Formula; Space group; System; Method; Result
LiScAs2O7; C2, No. 5; +1.2% axial strain in the [100] direction; DFT (PBEsol); "distance from lithium to the furthest atom in its first coordination sphere 2.172 Å; average strain perpendicular to the loading direction -0.294 %"
monoclinic Li2ZrO3; C2/c; +1% biaxial strain in the (001) plane; DFT (PBE); "distance from lithium to the furthest atom in its first coordination sphere 2.474 Å; (001) out-of-plane strain -0.413 %"
LiMnO2; P2/c; at 4 GPa; DFT (PBE); "distance from lithium to the furthest atom in its first coordination sphere 2.286 Å; dilatation ΔV/V -3.949 %"